Simulation summary

crystal	symmetry	case	method	remark	formation energy with Fermi level in mid gap [eV]
MgZn3S4	I-42m	Al on Mg's site, in the growth that favours it most	r²SCAN with HSE06 band edges	-	-0.47
RbAuBr4	P21/c	Au vacancy, in equilibrium with the phases into which the crystal would decompose	r²SCAN+rVV10 with HSE06 band edges	-	1.57
CdZnSe2	R3m	Cd vacancy, in the growth that favours it most	r²SCAN+rVV10 with HSE06 band edges	further charges may be stable	1.23
rhombohedral Cs2LiAl3F12	R-3m	point defect Mg_Li, at the allowed chemical potentials that minimize its formation energy	r²SCAN with HSE06 band edges	-	-2.39